[ωB97M(2)//PBE0-D3(BJ)] gas-phase reaction GeH3(OiPr) → GeH2 + iPrOH (remark: not checked against measurements): reaction enthalpy change, ΔH_rxn (298 K) = 176.0 kJ/mol
[CCSD(T)//ωB97X-D3(BJ)] ligand-exchange pathway from Al(CH3)2Cl + Si2H6 to AlH(CH3)Cl + CH3SiH2SiH3 in the gas phase (remark: not checked against measurements): enthalpy change from reactants to products at 298 K = 9.5 kJ/mol
[r²SCAN-D4//PBE0-D3(BJ)] gas-phase reaction Mg(OMe)2 + NH3 → Mg(NH2)(OMe) + MeOH (remark: not checked against measurements): reaction enthalpy change, ΔH_rxn (298 K) = 60.8 kJ/mol
[CCSD(T)//PBE0-D3(BJ)] gas-phase reaction Ti(C5Me5)(OMe)3 + NH3 → Ti(NH2)(OMe)3 + C5Me5H (remark: not checked against measurements): reaction enthalpy change, ΔH_rxn (298 K) = 85.7 kJ/mol
[ωB97M(2)//PBE0-D3(BJ)] the gas-phase reaction Al(CH3CH(CH2)CH3)2(MeCp) → AlH(CH3CH(CH2)CH3)(MeCp) + CH3C(CH2)CH3 (remark: the same calculation in ωB97M-V missed its lab check): molar enthalpy of reaction at 298 K = 101.9 kJ/mol
[PBE0-D3(BJ)] gas-phase reaction cyclo[CH(SiH3)CHCHCHCH] → CpH + SiH2 (remark: not checked against measurements): molar enthalpy of reaction at 298 K = 256.4 kJ/mol, entropy change on reaction at a temperature of 298 K and a pressure of 1 bar = 153 J/(mol K)
[PW6B95-D3(BJ)//ωB97X-D3(BJ)] gas-phase oxidative addition Ru(acac)2(CO) + SiH4 → RuH(SiH3)(acac)2(CO), acac: acetylacetonate (remark: the same calculation in ωB97M-V missed its lab check on transition metals' reaction enthalpies; a species has a lower, rearranged form): enthalpy change from reactants to products at 298 K = 5.1 kJ/mol
[PBE0-D3(BJ)] gas-phase reaction Al(N(CH3)2)Br2 → Al(CH3NCH2)Br2 + H (remark: not checked against measurements): molar enthalpy of reaction at 298 K = 369.4 kJ/mol, entropy change on reaction at a temperature of 298 K and a pressure of 1 bar = 137 J/(mol K)
[CCSD(T)//PBE0-D3(BJ)] the gas-phase reaction PMe3 + H2O → PMe2(OH) + CH4 (remark: not checked against measurements): reaction enthalpy change, ΔH_rxn (298 K) = -38.3 kJ/mol
[r²SCAN-D4//PBE0-D3(BJ)] the gas-phase reaction Si(CH3)3(N(CH3)2) → SiH(CH3)3 + CH3NCH2 (remark: not checked against measurements): molar enthalpy of reaction at 298 K = 149.1 kJ/mol
[ωB97M(2)//PBE0-D3(BJ)] the gas-phase reaction Ni(dmap)2 → NiH(dmap) + CH3N(CH3)CH2C(CH3)O, dmap: 1-dimethylamino-2-propoxide (remark: not checked against measurements; far from the other functionals; a ground state's spin is unsure): molar enthalpy of reaction at 298 K = 287.5 kJ/mol
[CCSD(T)//PBE0-D3(BJ)] the gas-phase reaction Ge(nPr)Cl3 → GeHCl3 + propene (remark: not checked against measurements): reaction enthalpy change, ΔH_rxn (298 K) = 132.0 kJ/mol
[PBE0-D3(BJ)//ωB97X-D3(BJ)] gas-phase proton-transfer reaction AlH(CH3)2 + HI → Al(CH3)2I + H2: enthalpy change from reactants to products at 298 K = -149.8 kJ/mol
[ωB97M-V//ωB97X-D3(BJ)] ligand-exchange pathway from Ga(C2H5)3 + Al(CH3)3 to Ga(C2H5)2(CH3) + Al(C2H5)(CH3)2 in the gas phase (remark: not checked against measurements): enthalpy change from reactants to products at 298 K = 2.7 kJ/mol, ΔG_rxn (100 °C, 1 bar) = -7.8 kJ/mol, ΔG_rxn (200 °C, 1 bar) = -10.7 kJ/mol, ΔG_rxn (300 °C, 1 bar) = -13.6 kJ/mol, ΔG_rxn (400 °C, 1 bar) = -16.6 kJ/mol
[PW6B95-D3(BJ)//ωB97X-D3(BJ)] the gas-phase addition WO2Cl2 + HI → WO(OH)Cl2I (remark: not checked against measurements): enthalpy change from reactants to products at 298 K = -33.4 kJ/mol
[ωB97M-V//ωB97X-D3(BJ)] homogeneous gas-phase silylation step SiH3Cl + SiH4 → Si2H6 + HCl (remark: not checked against measurements): enthalpy change from reactants to products at 298 K = 92.8 kJ/mol, ΔG_rxn (100 °C, 1 bar) = 91.0 kJ/mol, ΔG_rxn (200 °C, 1 bar) = 90.2 kJ/mol, ΔG_rxn (300 °C, 1 bar) = 89.1 kJ/mol, ΔG_rxn (400 °C, 1 bar) = 87.9 kJ/mol
[ωB97M(2)//PBE0-D3(BJ)] the gas-phase reaction ZnHF → Zn + HF (remark: not checked against measurements): reaction enthalpy change, ΔH_rxn (298 K) = 67.0 kJ/mol
[PW6B95-D3(BJ)//ωB97X-D3(BJ)] gas-phase oxidative addition CuCp + H2 → CuH2Cp (remark: the same calculation in ωB97M-V missed its lab check on transition metals' reaction enthalpies; a species has a lower, rearranged form; a species is a high-lying triplet, not what would really form): enthalpy change from reactants to products at 298 K = 211.3 kJ/mol
[r²SCAN-D4//ωB97X-D3(BJ)] gas-phase proton-transfer reaction AlH(CH3)2 + H2O2 → Al(CH3)2(OOH) + H2: enthalpy change from reactants to products at 298 K = -154.3 kJ/mol
[ωB97M(2)//PBE0-D3(BJ)] gas-phase reaction MoHCp(CO)3 → MoHCp(CO)2 + CO (remark: the same calculation in ωB97M-V missed its lab check; a ground state's spin is unsure): molar enthalpy of reaction at 298 K = 216.4 kJ/mol
[CCSD(T)//PBE0-D3(BJ)] gas-phase reaction ScF3 + NH3 → ScF2(NH2) + HF (remark: not checked against measurements): reaction enthalpy change, ΔH_rxn (298 K) = 110.3 kJ/mol
[PW6B95-D3(BJ)//ωB97X-D3(BJ)] ligand-exchange pathway from NbBr5 + Si2H6 to NbHBr4 + SiH3SiH2Br in the gas phase (remark: not checked against measurements): enthalpy change from reactants to products at 298 K = 17.6 kJ/mol
[ωB97M-V//PBE0-D3(BJ)] gas-phase reaction SiMe3(NHSiMe3) + NH3 → SiMe2(NH2)(NHSiMe3) + CH4: reaction enthalpy change, ΔH_rxn (298 K) = -66.4 kJ/mol, ΔG_rxn at 298 K and 1 bar = -64 kJ/mol, ΔG_rxn at 500 K and 1 bar = -63 kJ/mol, ΔG_rxn at 700 K and 1 bar = -61 kJ/mol
[PBE0-D3(BJ)//ωB97X-D3(BJ)] the gas-phase silylation InF3 + Si2H6 → In(SiH3)F2 + SiH3F (remark: not checked against measurements): enthalpy change from reactants to products at 298 K = -141.8 kJ/mol
[CCSD(T)//PBE0-D3(BJ)] gas-phase reaction TaCl4(OMe) → TaHCl4 + HCHO (remark: not checked against measurements): reaction enthalpy change, ΔH_rxn (298 K) = 243.3 kJ/mol
[RPBE//PBE0-D3(BJ)] gas-phase reaction Al(N(CH3)2)F2 → AlHF2 + CH3NCH2 (remark: not checked against measurements): molar enthalpy of reaction at 298 K = 138.1 kJ/mol
[r²SCAN-D4//ωB97X-D3(BJ) (ωB97X-V for some structures)] gas-phase oxidative addition Ru(cymene) + SiH2Cl2 → RuH(SiHCl2)(cymene), cymene: p-cymene (remark: the same calculation in ωB97M-V missed its lab check on transition metals' reaction enthalpies): enthalpy change from reactants to products at 298 K = -282.6 kJ/mol
[r²SCAN+rVV10//PBE0-D3(BJ)] gas-phase reaction Sc(Me-amd)3 → ScH(Me-amd)2 + CH3NC(CH3)NCH2, Me-amd: N,N'-dimethylacetamidinate (remark: not checked against measurements): molar enthalpy of reaction at 298 K = 324.7 kJ/mol
[PBE0-D3(BJ)//ωB97X-D3(BJ)] the gas-phase ligand exchange SiHCl3 + Al(N(CH3)2)3 → SiHCl2N(CH3)2 + Al(N(CH3)2)2Cl (remark: not checked against measurements): enthalpy change from reactants to products at 298 K = -67.2 kJ/mol
[PBE0-D3(BJ)//ωB97X-D3(BJ)] gas-phase reaction Ru(C2H5)Cp(CO)2 + C6H5OH → Ru(OC6H5)(C2H5)(CO)2 + CpH, second reactant: a molecular model of a phenolic hydroxyl; surface modeled: an oxidised carbon mask, or a resist (remark: not checked against measurements; the new group bends back onto the metal, which a surface may not allow): enthalpy change from reactants to products at 298 K = 142.5 kJ/mol
[ωB97M-V//PBE0-D3(BJ)] gas-phase reaction As(NEt2)3 + NH3 → As(NH2)(NEt2)2 + HNEt2 (remark: not checked against measurements): reaction enthalpy change, ΔH_rxn (298 K) = 5.9 kJ/mol, ΔG_rxn at 298 K and 1 bar = -8 kJ/mol, ΔG_rxn at 500 K and 1 bar = -18 kJ/mol, ΔG_rxn at 700 K and 1 bar = -28 kJ/mol
[PW6B95-D3(BJ)//ωB97X-D3(BJ)] the gas-phase insertion ZnCl2 + SiCl2 → Zn(SiCl3)Cl: enthalpy change from reactants to products at 298 K = -142.2 kJ/mol